{"formula": "SnCl2I2⁻(g) → SnCl2I⁻(g) + I(g)", "xc": "ωB97M-V//ωB97X-D3(BJ)", "remark": "not checked against measurements", "ΔE_diss(0 K) [eV]": 0.97}